With AM05, we obtain for SiGeC$_{2}$ in Ama2, no. 40 (remark: doubtful: it includes the strain energy of another functional's geometry) a formation energy referenced to the Ama2 phases of SiC and GeC of 29.82 meV/atom.